Simulation summary

Compound & Space group & System & Method & Remark & Result \\
\hline
Nb4N3 & I4/mmm & Sc migration by the vacancy mechanism, on Nb's site, paired with a vacancy of Nb & r²SCAN & not checked against measurements; activation energies built on it missed their lab check & migration energy in the (001) plane 3.77 eV; upper bound on the 3D migration barrier 4.53 eV; maximum saddle-point energy of the dopant-moving jumps, with the lowest dopant–vacancy pair as zero 3.77 eV \\
diffusion of the W self-interstitial along the coincidence interface of tetragonal WSi2(110) with Ti-terminated TiN(111) & - & surface cell ratio 4:9, misorientation 0.2°, ε1 = 1.2% and ε2 = 0.4% in TiN & RPBE & the same calculation in r2SCAN missed its lab check; an idealized interface; may depend on the cell's width; the defect's lowest form includes an antisite, and might come apart; a path might leave an antisite behind & migration barrier along [-111] 2.80 eV; migration activation energy in-plane, at right angles to [-111] 2.80 eV; excess migration barrier over bulk for the easiest direction 1.25 eV; migration barrier in the easiest direction minus the bulk's, plus the segregation energy -2.37 eV \\
MoSi₂ & I4/mmm, No. 139 & vacancy-mediated Pd diffusion, substitutional on the Si site, paired with V_Si & PBEsol on r2SCAN geometries & not checked against measurements; an upper bound; activation energies built on it missed their lab check & migration energy in the (001) plane 0.85 eV; upper bound on the 3D migration barrier 2.55 eV; maximum saddle-point energy of the dopant-moving jumps, with the lowest dopant–vacancy pair as zero 0.29 eV \\
TaB₂ & P6/mmm, No. 191 & vacancy-mediated Cr diffusion, substitutional on the Ta site, paired with V_Ta & optB86b-vdW on r2SCAN geometries & not checked against measurements; activation energies built on it missed their lab check & migration energy in the (001) plane 5.09 eV; upper bound on the 3D migration barrier 7.91 eV; maximum saddle-point energy of the dopant-moving jumps, with the lowest dopant–vacancy pair as zero 2.81 eV \\
bixbyite In₂O₃ & Ia-3, No. 206 & interstitial Cr diffusion, path: the lowest for long-range travel, charge +3 & r²SCAN & depends on the cell's size; not checked against measurements & activation energy for migration 1.66 eV \\
diffusion of the pair of substitutional Ru and a vacancy on Al sites in bulk CsCl-type RhAl & - & - & RPBE & not checked against measurements; not relaxed in its magnetic state; a lower path may exist & diffusion barrier 2.96 eV \\
cubic Sc2O3 & Ia-3 & K migration by the interstitial mechanism, path: the lowest for long-range travel, charge +1 & HSE & not checked against measurements & activation energy for migration 1.89 eV \\
Ta₂N & P-31m, No. 162 & vacancy-mediated In diffusion, substitutional on the Ta site, paired with V_Ta & optB86b-vdW on r2SCAN geometries & not checked against measurements; activation energies built on it missed their lab check & migration energy in the (001) plane 3.87 eV; upper bound on the 3D migration barrier 4.32 eV; maximum saddle-point energy of the dopant-moving jumps, with the lowest dopant–vacancy pair as zero 0.90 eV \\
W & Pm-3n, No. 223 & vacancy-mediated Zn diffusion, substitutional on the W site, paired with V_W & PBEsol on r2SCAN geometries & not checked against measurements & migration barrier in all three dimensions 2.89 eV; maximum saddle-point energy of the dopant-moving jumps, with the lowest dopant–vacancy pair as zero 1.42 eV; E_b(solute–vacancy), with E_b > 0 for attraction 0.18 eV \\
Ti₅Si₃ & P6₃/mcm, No. 193 & interstitial In diffusion & PBEsol on r2SCAN geometries & not checked against measurements; a structure wasn't relaxed in its final electronic state & migration energy along [001] 2.26 eV; upper bound on the 3D migration barrier 5.15 eV; highest saddle-point energy along the In diffusion path relative to bulk In 3.90 eV; E_int − E_min, with E_int for the true interstitial and E_min for the lowest-energy form, on a host site 1.00 eV; migration barrier for purely interstitial diffusion, without occupying a host lattice site 1.26 eV \\
diffusion of the pair of substitutional As and a vacancy on Si sites in bulk fluorite CoSi2 & - & - & RPBE & not checked against measurements & diffusion barrier 1.66 eV \\
MoC & P-6m2, No. 187 & interstitial Li diffusion & r²SCAN & not checked against measurements & migration energy in the (001) plane 3.96 eV; upper bound on the 3D migration barrier 4.58 eV; highest saddle-point energy along the Li diffusion path relative to bulk Li 6.34 eV \\
diffusion of the pair of substitutional S and a vacancy on Al sites along the (101)[010] symmetric tilt grain boundary in θ-CuAl2 & - & - & GGA-PBEsol & not checked against measurements; a path might leave an antisite behind; a lower structure of the clean boundary exists & migration barrier along [010] 1.15 eV; migration barrier along [-101] 1.15 eV; excess migration barrier over bulk for the easiest direction 0.29 eV; migration barrier in the easiest direction minus the bulk's, plus the segregation energy -0.23 eV \\
IrSi & Pnma, No. 62 & vacancy-mediated Zr diffusion, Ir sublattice, paired with V_Ir, lattice parameters b < a < c & r²SCAN & not checked against measurements; activation energies built on it missed their lab check & migration energy along [010] 2.31 eV; upper bound on the 3D migration barrier 3.24 eV; maximum saddle-point energy of the dopant-moving jumps, with the lowest dopant–vacancy pair as zero 2.31 eV \\
diffusion of the Ni vacancy along the coincidence interface of Si-terminated NiSi2(111) with Ta-terminated WC-type TaN(0001) & - & surface cell ratio 7:12, misorientation 10.9°, ε1 = -1% and ε2 = -1% in TaN & RPBE & the same calculation in r2SCAN missed its lab check; an idealized interface & migration barrier along [-101] 1.15 eV; migration barrier along [1-21] 1.15 eV; excess migration barrier over bulk for the easiest direction -0.69 eV; migration barrier in the easiest direction minus the bulk's, plus the segregation energy -1.15 eV \\
Ta₂C & P-3m1, No. 164 & vacancy-mediated Zr diffusion, substitutional on the Ta site, paired with V_Ta & PBEsol on r2SCAN geometries & not checked against measurements; activation energies built on it missed their lab check & migration energy in the (001) plane 3.55 eV; upper bound on the 3D migration barrier 5.98 eV; maximum saddle-point energy of the dopant-moving jumps, with the lowest dopant–vacancy pair as zero 3.52 eV \\